Calculated properties

[r2SCAN meta-GGA] Bi5S7 (space group C2/m, monoclinic), neutral missing sulfur atom (v_S) (site 3 of 4), 36-atom cell, S-rich: defect formation enthalpy ΔH_f = 1.1 eV